DFT results

crystal  symmetry  case  method  remark  result
In-Ga-Zn oxide (amorphous, 1:3:2 metal atomic ratio)  -  O atom (bonded to 1 Ga and 2 Zn; 2.59 Å from the defect) at interstitial H (charge -1; as a hydroxyl; nearest metals Ga at 2.3 Å, Zn at 2.6 Å, Ga at 2.7 Å, Zn at 2.9 Å and Zn at 3.3 Å)  HSE06 on r²SCAN geometries  such values missed their lab check; a learned potential made the glass; metals trap two of the electrons, and in HSE06 such forms are almost never as stable as charge +1  quadrupole coupling C_Q of ¹⁷O 5.17 MHz
cubic aluminium phosphide  -  W replacing Al (W<sub>Al</sub>)  DD-RSH-CAM  spin-orbit coupling matters here, and is left out; less sure for a partly filled d or f shell; a charge may not be stable  transition level above valence band (+2/+1) 0.05 eV; transition level below conduction band (+2/+1) 2.43 eV; transition level above valence band (0/-1) 2.41 eV; transition level below conduction band (0/-1) 0.08 eV
product complex of the gas-phase ligand exchange Cu(acac)2 + Zn(C2H5)2 → Cu(C2H5)(acac) + Zn(C2H5)(acac)  -  doublet; acac: acetylacetonate  PBE0-D3(BJ)//ωB97X-D3(BJ)  not checked against measurements  enthalpy at 298 K relative to the separated reactants -57.9 kJ/mol
cubic boron nitride  F-43m  vacant B site (Vac<sub>B</sub>), charge -2, spin 1/2, about C3v symmetry, nucleus: B with 4 N at 1.56 Å, 3.83 Å from the atom with the most spin, mean of 3 alike  HSE06  in a test radical the isotropic part was over 25% off the all-electron value  principal ¹¹B hyperfine value (smallest in size) 0.94 MHz; principal ¹¹B hyperfine value (middle in size) 0.95 MHz; principal ¹¹B hyperfine value (largest in size) 3.47 MHz; core-polarization part of the isotropic ¹¹B hyperfine coupling -0.37 MHz